Computed values

## PtNiAl2 (No. 119), neutral Ni monovacancy (V_Ni), 36-atom simulation cell, with respect to the elemental phases
PBEsol results
formation energy: 1.33 eV

## InGa3N2As2 (Pm), neutral As vacancy (next to 4 Ga), 32-atom cell, from the pure elements
r2SCAN results
formation energy: 1.23 eV

## HoH3O3 (P63/m), neutral Ho vacancy, 28-atom cell, from the pure elements
SevenNet-l3i5 (machine-learned potential) results
formation energy: 13.25 eV

## Pd11Au4In9 (Cmmm), neutral Au interstitial, 48-atom cell, from the pure elements
HSE06 results
remark: doubtful: it includes the strain energy of another functional's geometry
formation energy: 1.78 eV

## SnCl2 (C2/m), neutral Sn vacancy (5-fold site), 27-atom cell, Cl-rich
optB86b-vdW results
remark: doubtful: it includes the strain energy of another functional's geometry
formation energy: -1.80 eV

## InGa3P2Sb2 (R3m), neutral Ga-on-P antisite (site 2 of 2), 32-atom cell, from the pure elements
SCAN+rVV10 results
remark: doubtful: it includes the strain energy of another functional's geometry
formation energy: 1.41 eV

## SrMgCu2 (No. 194), neutral Sr monovacancy (V_Sr), 32-atom simulation cell, with respect to the elemental phases
r2SCAN results
formation energy: 2.58 eV

## Sr2PtNi3Sb4 (No. 115), neutral Sb monovacancy (V_Sb) (site 2 of 3), 30-atom simulation cell, with respect to the elemental phases
HSE06 results
remark: doubtful: it includes the strain energy of another functional's geometry
formation energy: 1.39 eV

## CoNiInSb (No. 51), neutral B interstitial defect (B_i), 32-atom simulation cell, with respect to the elemental phases
PBEsol results
formation energy: 0.81 eV

## Y3PtAuAgIn3 (No. 143), neutral In interstitial (In_i), 27-atom simulation cell, with respect to the elemental phases
PET-OMAD-S (machine-learned potential) results
formation energy: 2.38 eV

## Ti6IrGe2 (No. 189), neutral O interstitial defect (O_i), 27-atom simulation cell, with respect to the elemental phases
LDA results
remark: doubtful: it includes the strain energy of another functional's geometry
formation energy: -4.76 eV

## Ni5Zn4In (No. 123), neutral Ni monovacancy (V_Ni) (site 3 of 3), 40-atom simulation cell, with respect to the elemental phases
PET-OMat-S (machine-learned potential) results
formation energy: 0.45 eV

## Ta2MoN3 (Pmc21), neutral N vacancy (next to 2 Mo and 3 Ta), 24-atom cell, from the pure elements
r2SCAN results
formation energy: 2.06 eV

## In2Al2N3Sb (No. 6), neutral In-on-Al antisite (In_Al) (site 4 of 4), 32-atom simulation cell, with respect to the elemental phases
r2SCAN results
formation energy: 2.41 eV

## Hf2GeAs3 (P-4m2), neutral Ge-on-As antisite (8-fold site), 24-atom cell, from the pure elements
r2SCAN results
formation energy: 0.39 eV

## Rh4NiZnIn2 (P4/mmm), neutral In vacancy (site 1 of 2), 32-atom cell, from the pure elements
PBEsol results
formation energy: 3.32 eV

## Ba2Pd3AgSb4 (No. 115), neutral Ag interstitial (Ag_i), 30-atom simulation cell, with respect to the elemental phases
r2SCAN results
formation energy: 1.44 eV

## MgZn2S3 (No. 36), neutral Zn monovacancy (V_Zn), 48-atom simulation cell, with respect to the elemental phases
MACE-MPA-0+D3(BJ) (machine-learned potential) results
formation energy: 3.71 eV

## Y5CN4 (R-3m), neutral Y vacancy (site 2 of 3), 30-atom cell, from the pure elements
PBEsol results
formation energy: 8.12 eV

## discandium carbide (No. 166), neutral C monovacancy (V_C), 36-atom supercell, Sc-rich conditions
SevenNet-l3i5 (machine-learned potential) results
formation energy: -0.56 eV

## Mg2Pt3Pd8 (No. 2), neutral Pd monovacancy (V_Pd) (next to 2 Mg, 8 Pd and 2 Pt), 26-atom simulation cell, with respect to the elemental phases
PBEsol results
formation energy: 1.35 eV

## ScGe2TaO8 (No. 82), neutral Ta-on-Ge antisite (Ta_Ge) (site 1 of 2), 24-atom simulation cell, with respect to the elemental phases
r2SCAN results
formation energy: -2.34 eV

## LaAlGeO5 (C2/c), neutral O vacancy (next to 2 Al), 32-atom cell, from the pure elements
r2SCAN+rVV10 results
formation energy: 7.12 eV

## CaLa4Te5 (I4/m), neutral N interstitial, 30-atom cell, from the pure elements
SOGGA results
remark: doubtful: it includes the strain energy of another functional's geometry
formation energy: -1.64 eV